cyclic C(CH3)CH2CH2CH2CH adsorbed on the Ir(111) surface
functional: rev-vdW-DF2
minimum adsorbate–surface C–Ir distance: 2.15 angstrom
longest C–C bond in the adsorbed species: 1.55 angstrom

CH2CH2CH2CH2CH2CH2CHCH ring adsorbed on Al/Ir-terminated IrAl(110)
functional: rev-vdW-DF2
minimum adsorbate–surface C–Ir distance: 2.23 angstrom
longest C–C bond in the adsorbed species: 1.54 angstrom